DFT results

compound; symmetry; case; functional; remark; result; measured
gas-phase protolysis Ir(acac)(CO)2 + HCl → IrCl(CO)2 + Hacac; -; Hacac: acetylacetone (enol), acac: acetylacetonate; ωB97X-D3(BJ); -; "activation entropy ΔS‡ at 298 K and 1 bar for the singlet pathway from isolated reactants -138.0 J/(mol K); zero-point vibrational energy contribution to the enthalpy of activation from separated reactants along the singlet path -1.2 kJ mol⁻¹"; -
*MoO2I2 + *B → *MoO2I + *BI on Mo(321); -; -; RPBE//rev-vdW-DF2; this method puts whole depositions too far uphill; reaction energy for separately adsorbed reactants and products 1.19 eV; -
amorphous Si3N4 film surface with NH2 and NH site densities of 4.3 and 4.3 nm⁻², respectively; -; "reaction Mo(CO)6 → Mo(CO)5* + CO at a full inhibitor layer of pivalic acid (bound by tBuCOOH + NH2* → C5H9O2* + NH3; 3.4 per nm²), supercell area of 1.16 nm²"; ωB97M-V//r2SCAN+rVV10; "not checked against measurements; from a constrained structure, not a true saddle; its edge-sharing tetrahedra may be unusually reactive; one patch of a glass that a learned potential made; the slab has a lower form"; "ΔETS (vs. separated reactants) 5.60 eV; reaction barrier from the adsorbed state 6.01 eV; ΔE‡ shift of the TS level by the inhibitor (inhibited − uninhibited, best site on each) 5.03 eV"; -
e + CoClBr2 → Br + CoClBr+ + 2e (dissociative ionization, gas phase); -; -; r2SCAN-D4//ωB97X-D3(BJ); not checked against measurements; thermochemical threshold at 0 K 11.79 eV; -
amorphous In-Ga oxide (In:Ga = 3:1); -; In atom (bonded to 5 O at 2.12 to 2.34 Å), defect-free, quenched sample 3; HSE06 on r2SCAN geometries; "such values missed their lab check, which had only other elements; a learned potential made the glass"; ¹¹⁵In quadrupolar coupling constant C_Q -187 MHz; -
gaseous V(NH2)3⁺; -; doublet, cation of: triamidovanadium; ωB97X-D3(BJ); -; "q_Hirshfeld(V) 0.77 e; min. Hirshfeld charge, single NH2 ligand 0.06 e; most positive Hirshfeld fragment charge of an amido ligand 0.08 e; net Hirshfeld spin population at the V site 1.12; algebraically smallest sum of Hirshfeld atomic spin populations over one amido ligand -0.06; maximum integrated Hirshfeld spin density on one amido group 0.00"; -
4H-SiC; -; Te_C center, 2a site, 4-fold coordinated by Si, average neighbour distance 1.89 Å, with elemental reservoirs; hybrid DFT (HSE06); "a lower state may be missing; not checked against measurements"; "formation energy with the Fermi level at midgap 6.64 eV; most stable charge state with the Fermi level at midgap 2 e; formation energy in the +2 charge state with the Fermi level at the valence band maximum 3.50 eV"; -
amorphous Al2O3 with 7.2 OH per nm²; -; full inhibitor layer of 1,3-dimethylimidazol-2-ylidene (bound by IMe → IMe*), 1.11 nm² cell, 0.9 molecules per nm²; r2SCAN+rVV10; "one more molecule would fit; one patch of a glass that a learned potential made; the slab has a lower form"; "highest occupied level of the slab relative to vacuum -5.45 eV; E_LUMO of the slab relative to E_vac -0.83 eV"; -
the gas-phase dissociative electron attachment e⁻ + Ru(C2H4) → Ru⁻ + C2H4; -; -; B2GP-PLYP-D3(BJ)//ωB97X-D3(BJ); "not checked against measurements; an atom's spin-orbit lowering may be too small"; thermochemical threshold at 0 K 0.70 eV; -
low-cristobalite SiO2(101) with 4.9 single silanol groups per square nanometre; -; "reaction O-HfBr3* + H2O + H2O → O-HfBr2(OH)* + HBr + H2O (co-reactant's ligand exchange; following O-H* + HfBr4 → O-HfBr3* + HBr; the grafted Hf is bonded to one O and one OH of the surface), surface supercell of 1.63 nm²"; r2SCAN+rVV10; not checked against measurements; "adsorption energy of both molecules together, before reaction, negative if bound -1.89 eV; net reaction energy including product desorption, from separated reactants to separated products 0.21 eV"; -
Cl atom transfer from adsorbed SiClF to the Si-terminated NiSi2(111) surface, leaving SiF*; -; -; harmonic transition-state theory on optB88-vdW//rev-vdW-DF2; the same calculation in rev-vdW-DF2 missed its lab check on barriers; "log10 of the forward rate constant in s⁻¹ at 200 °C 9.5; log10 of the forward rate constant in s⁻¹ at 300 °C 10.1; log10 of the forward rate constant in s⁻¹ at 400 °C 10.4; log10(k_rev/s⁻¹) at 300 °C, per site at unit coverages 8.9"; -
pristine C54-TiSi2(001); -; "reaction MoO2Cl2 → MoO2Cl* + Cl* at a full inhibitor layer of butanal (bound by butanal → C4H7O* + H*; 3.8 per nm²), less one molecule per cell,, 1.57 nm² slab cell, gas phase at 10 Pa"; transition-state theory on optB88-vdW//r2SCAN+rVV10; "not checked against measurements; an unconfirmed saddle; other bonds change too; the inhibitors move aside, over an unknown barrier; the product can fall back, so it assumes a further step that takes 1 s; the slab has a lower form; with estimated vibrations"; "log10 of the net rate per site in s⁻¹ at 250 °C, ignoring competing reactions 4.2; log10 of the net rate per site in s⁻¹ at 400 °C, ignoring competing reactions 4.0; log10 of the net rate per site in s⁻¹ at 550 °C, ignoring competing reactions 3.5"; -
Ge(100)-(2×1) with one OH and one H per dimer, all OH on the same side of the dimer row; -; reaction O-H* + GaMe3 → O-GaMe2* + CH4 (first ligand exchange), surface supercell of 1.28 nm²; transition-state theory on HSE06-D3(BJ)//r2SCAN+rVV10; r2SCAN+rVV10 missed its lab check on barriers; "log10 of the rate in s⁻¹ per unoccupied site for gas-phase reactant at 1 Torr crossing the barrier at 200 °C 0.5; log10 of the rate in s⁻¹ per unoccupied site for gas-phase reactant at 1 Torr crossing the barrier at 300 °C 0.4; log10 of the rate in s⁻¹ per unoccupied site for gas-phase reactant at 1 Torr crossing the barrier at 400 °C 0.3; log10 of the rate coefficient in s⁻¹ for crossing the barrier out of the adsorbed state at 100 °C 0.4; log10 of the rate coefficient in s⁻¹ for crossing the barrier out of the adsorbed state at 200 °C 3.0; log10 of the rate coefficient in s⁻¹ for crossing the barrier out of the adsorbed state at 300 °C 4.7"; -
gaseous ZrF3Cl; -; name: chlorotrifluorozirconium; CCSD(T)//ωB97X-D3(BJ); not checked against measurements; "adiabatic ionization energy 11.89 eV; adiabatic EA 0.85 eV; vertical photodetachment energy of the anion 2.03 eV"; -
gas-phase reaction Zn(NMe2)(OH) → Zn(OH) + NMe2; -; -; PBE0-D3(BJ); not checked against measurements; "bond-breaking enthalpy at 298 K 265.3 kJ mol⁻¹; reaction entropy ΔSr (298 K, 1 bar) 167 J/(mol K)"; -
diamond cubic Si; Fd-3m, cubic; (O_i–In_Si) defect complex, q = +1, point group Cs; DFT (r2SCAN); the structure may be metastable in r2SCAN; "average O–Si bond length (2 bonds of the defect O, 64-site supercell, single k-point) 1.654 Å; total spin moment m_spin 0 Bohr magnetons"; -
Gd,Ti-codoped t-HfO2 (P42/nmc) with 6.25% Gd and 3.12% Ti on the cation sublattice and 1.56% of O sites vacant for charge compensation; -; no applied stress, one SQS realization with cell contents Hf29Gd2TiO63; hybrid DFT (HSE06); "the same calculation in r2SCAN+rVV10 missed its lab check; the tetragonal cell is distorted, and is tetragonal only on average"; "εr^S (static, mean) 39.3; ε_min^S (static, smallest principal value) 20.5; middle principal static relative permittivity at fixed strain 46.0; maximum principal static dielectric constant, strain-clamped 51.5"; -
a shorted capacitor of polar (Pca21) HfO2 (111) between Cu(111) electrodes; -; 6 cation planes thick, fcc Cu strained to fit the film, abrupt single-domain model, polarization counted from cubic fluorite, planes counted from the interface that the polarization points away from; r2SCAN+rVV10; "not checked against measurements; the electrode is strained by up to 6.2%; an electrode reconstructed"; "cation–anion polar displacement along the film normal in cation plane 1 0.14 Å; cation–anion polar displacement along the film normal in cation plane 2 0.16 Å; cation–anion polar displacement along the film normal in cation plane 3 0.16 Å; cation–anion polar displacement along the film normal in cation plane 4 0.16 Å; cation–anion polar displacement along the film normal in cation plane 5 0.16 Å; cation–anion polar displacement along the film normal in cation plane 6 0.19 Å"; -
neutral I atom interacting with a neutral Lu atom in vacuum; -; lowest-energy state found, with respect to the isolated atoms; scalar-relativistic MP2; not checked against measurements; "interaction energy at a separation of 1.2 Å 129.5 eV; interaction energy at a separation of 1.3 Å 87.22 eV; interaction energy at a separation of 1.4 Å 59.57 eV; interaction energy at a separation of 1.5 Å 40.84 eV; interaction energy at a separation of 1.6 Å 27.20 eV; interaction energy at a separation of 1.8 Å 10.55 eV"; -
Ta at the Σ3 (112)[1-10] symmetric tilt grain boundary in fcc Rh; -; substituting for Rh 3.6 Å from the boundary plane, one solute atom per 0.71 nm²; DFT (r2SCAN); this method missed its lab check; E_seg vs. substitutional solute in bulk Rh (E_seg < 0: segregation favored) 0.10 eV; -
ZrF4(-111) in the β phase; -; reaction Zr* + 4 F* + Ga(NMe2)3(g) → Zr vacancy + ZrF3(NMe2)(g) + GaF(NMe2)2(g) at a top Zr atom (originally bonded to 6 F), cell area 1.80 nm²; HSE06-D3(BJ)//r2SCAN+rVV10; r2SCAN+rVV10 missed its lab check on which materials etch; ΔE_rxn per atom removed (overall reaction) 2.80 eV; -
O vacancy occupied by a single H atom in amorphous In-Ga-Zn-O (In:Ga:Zn = 1:3:2); -; q = +1, H–Zn = 1.63 and 1.73 Å, nearest O at 2.74 Å from H; DFT (r2SCAN); "a learned potential made the glass; this method's wavenumbers just missed their lab check"; "highest H vibrational frequency in the harmonic approximation 1504 cm-1; Bader charge on H -0.41 e"; -
the (33-68)[1-100] symmetric tilt grain boundary in hcp Ru; -; -; RPBE; the same calculation in r2SCAN missed its lab check; GB energy 1.876 J/m^2; -
SiI2(ads) → SiI(ads) + I(ads) on NiSi(111) with mixed Ni/Si termination; -; -; rev-vdW-DF2; "not checked against measurements; the surface itself rearranges; a bond is so stretched that an adsorbate may be little more than its pieces"; reaction energy for separately adsorbed reactants and products -0.83 eV; -
AlN(10-10) with NH2 and H coadsorbed one per site on all first-layer Al and N atoms respectively; -; band of the symmetric N-H stretch of weakly hydrogen-bonded NH2 bonded to Al and Hf (one mode per cell) at the reacting site after the step N-H* + Hf(NEtMe)4 → N-Hf(NEtMe)3* + HNEtMe, simulation cell of 0.9 nm²; r2SCAN+rVV10; the product may have lower forms; "mean internuclear distance r of the bonds taking part in the stretch 1.022 Å; d(H···N) 2.24 Å"; -
organosilicate glass (SiCOH) with CH2 as a quarter of its bridges (modelled as Si32C16O48H32); -; reaction Si-C + NH3 → Si-NH2 + H-C of one molecule with one Si-C bond, at one 1.87 Å bond picked as typical, with the attacked Si bonded to 2 O and 2 C, and the leaving C to 2 H and 2 Si at angles of 108°, 108° and 120° to the bond; PBE0-D3(BJ) on r2SCAN+rVV10 geometries; "not checked against measurements; the glass is a bond-switching model"; reactant complex energy with respect to the isolated molecule and the empty glass -0.24 eV; -
gaseous AlMe(nPr)⁻; -; anion of: methyl(propyl)aluminium; ωB97M-V//ωB97X-D3(BJ); -; ground state multiplicity M 1; -
LaCu2Si2 (lanthanum copper silicide); I4/mmm, tetragonal; -; DFT (r2SCAN); -; "cell length a 4.151 Å; c-axis lattice parameter 9.886 Å"; a = 4.152, c = 9.932 Å (ThCr2Si2 type, powder, 300 K, X-ray diffraction)
a-InGaZnO (In:Ga:Zn = 2:2:1); -; "O atom (of a hydroxyl; neighbours Zn at 2.00 Å (which has 4 O), Ga at 2.01 Å (6 O), In at 2.31 Å (6 O); H at 0.975 Å; 0.98 Å from the defect) at interstitial H (charge -1; as a hydroxyl; nearest metals Ga at 2.4 Å, In at 2.4 Å, Zn at 2.5 Å, Zn at 2.7 Å and In at 3.1 Å)"; LAK ΔSCF on r2SCAN geometries; "a learned potential made the glass; metals trap two of the electrons, and in HSE06 such forms are almost never as stable as charge +1; includes a lasting rearrangement of the glass; without the cell's charged background, about 0.2 eV higher per unit of positive charge"; core-electron binding energy shift ΔCEBE of O 1s from the O mean in the defect-free film 1.32 eV; -
gas-phase ion-pair formation e⁻ + TaCl4(NEtMe) → TaCl4⁻ + NEtMe⁺ (rearranged) + e⁻; -; -; r2SCAN-D4//ωB97X-D3(BJ); "not checked against measurements; a ground state's spin is unsure"; thermochemical threshold at 0 K 6.82 eV; -
reaction Si2H6* + I* → SiH3SiH2* + HI* on Si-terminated ZrSi2(021) (axes c < a < b); -; -; optB88-vdW//rev-vdW-DF2; "the same calculation in rev-vdW-DF2 missed its lab check; a pose with a barely broken bond is lower; the path may rise further; only an estimate, as no saddle converged"; barrier height from the separately adsorbed reactants 0.94 eV; -
surface reaction Ti(CH3CH(CH2)CH3)Br3(ads) → TiBr3(ads) + CH3CH(CH2)CH3(ads) on Al-terminated γ-TiAl(110); -; -; RPBE//rev-vdW-DF2; "this method puts whole depositions too far uphill; may include the slab's own magnetism"; reaction energy for separately adsorbed reactants and products -0.19 eV; -